1. Co3Cu5 (Fmmm): GGA-PBEsol density of states within about 0.4 eV of the Fermi level 0.959 states/eV per atom, spin polarisation near the Fermi level -64.89 %, largest spin moment on one atom 1.562 μB
2. Ir3Fe (Pm-3m, no. 221): GGA-PBEsol density of states within about 0.4 eV of the Fermi level 1.208 states/eV per atom, spin polarisation near the Fermi level 2.46 %
3. ordered InP0.5Sb0.5 (P3m1, no. 156), Ge incorporated on the P sublattice, substituted fraction x = 1/9: r²SCAN density of states within about 0.4 eV of the Fermi level 0.140 states/eV per atom
4. Sn2ZnFeO6 (R3, no. 146), Ga incorporated on the Fe sublattice, substituted fraction x = 1/4: r2SCAN+rVV10 (remark: doubtful: the cells may differ in a second way, such as a distortion that only some of them made, so their differences needn't come from the stated change) density of states within about 0.4 eV of the Fermi level 0.076 states/eV per atom, spin polarisation near the Fermi level -53.66 %, net spin moment of the cell 11.94 μB, largest spin moment on one atom 3.497 μB
5. GaZnAg (P3m1, no. 156): DFT-LDA (remark: doubtful) density of states within about 0.4 eV of the Fermi level 0.326 states/eV per atom
6. AlB2-type MgB2 (P6/mmm, no. 191), Cu incorporated on the Mg sublattice, Cu doping level: 4.17%: HSE (remark: doubtful: the k-mesh, or the interpolation on it, may be too coarse) density of states within about 0.4 eV of the Fermi level 0.176 states/eV per atom
7. AuCo4Zr (F-43m, no. 216): r²SCAN density of states within about 0.4 eV of the Fermi level 0.992 states/eV per atom, spin polarisation near the Fermi level -55.74 %, largest spin moment on one atom 1.820 μB
8. Cu2TaTiGe4 (P4mm, no. 99): AM05 density of states within about 0.4 eV of the Fermi level 0.255 states/eV per atom
9. Cu4Ni4Ca3 (I-42m, no. 121), Fe incorporated on the Cu sublattice, substituted fraction x = 1/12: GGA-PBEsol density of states within about 0.4 eV of the Fermi level 0.588 states/eV per atom, spin polarisation near the Fermi level -20.12 %, net spin moment of the cell 3.856 μB, largest spin moment on one atom 2.720 μB
10. Cd4Pt2Sr (P42/mnm, no. 136), Pd incorporated on the Pt sublattice, substituted fraction x = 1/8: r²SCAN density of states within about 0.4 eV of the Fermi level 0.351 states/eV per atom
11. AlAg2Pd3 (C2/m, no. 12), neutral Ag vacancy (site 2 of 3), 36-site supercell: DFT-LDA density of states within about 0.4 eV of the Fermi level 0.272 states/eV per atom
12. VTi2HfSi8 (P1, no. 1), neutral Ti vacancy (site 2 of 2), 36-site supercell: r2SCAN+SOC density of states within about 0.4 eV of the Fermi level 0.309 states/eV per atom
13. B19 PtNb: r²SCAN density of states within about 0.4 eV of the Fermi level 0.790 states/eV per atom
14. TaTi3C2 (P63/mmc, no. 194): r2SCAN+SOC density of states within about 0.4 eV of the Fermi level 0.582 states/eV per atom
15. RuV3 (Fm-3m, no. 225), neutral vanadium vacancy (next to 8 V), 32-site supercell: r²SCAN density of states within about 0.4 eV of the Fermi level 0.730 states/eV per atom
16. AgPdCa4 (P4/mcc, no. 124), Ni incorporated on the Pd sublattice, substituted fraction x = 1/4: GGA-PBEsol density of states within about 0.4 eV of the Fermi level 0.727 states/eV per atom